Simulation summary

formula	system	method	remark	result
bare (110) face of molybdenum	thiophene adsorbed, in-plane cell area 1.12 nm²	r2SCAN+rVV10	-	molecular adsorption energy (negative if bound) -2.88 eV
*H<sub>2</sub>O → *OH + *H on Ir(111) predosed with oxygen to 5.8 atoms nm⁻²	slab cell with a surface area of 1.03 nm²	harmonic transition-state theory on RPBE//rev-vdW-DF2	-	log10 of the forward rate constant in s⁻¹ (200 °C) 2.3; log10 of the forward rate constant in s⁻¹ (300 °C) 4.1; log10 of the forward rate constant in s⁻¹ (400 °C) 5.3; log10 of the backward rate constant in s⁻¹ (300 °C, per site at unit coverages) 7.8
AlMe3 adsorbed on θ-TaN(0001), with a full layer of NH in the places of the next N	adsorbed as the whole molecule, 1.12 per square nanometre	RPA@PBEsol//r2SCAN+rVV10	not checked against measurements; an idealized termination; counts from the monomer, though the vapour can be largely dimers	adsorption energy (negative if bound) -0.63 eV
reaction SiCl* + H* → HCl* + Si* on Mo/Si-terminated tetragonal MoSi2(110)	-	harmonic transition-state theory on rev-vdW-DF2	this method missed its lab check on barriers; only an estimate, as no saddle converged	log10 of the forward rate constant in s⁻¹ (200 °C, per site at unit coverages) 0.3; log10 of the forward rate constant in s⁻¹ (300 °C, per site at unit coverages) 2.5; log10 of the forward rate constant in s⁻¹ (400 °C, per site at unit coverages) 4.1; log10 of the backward rate constant in s⁻¹ (300 °C, per site at unit coverages) 9.5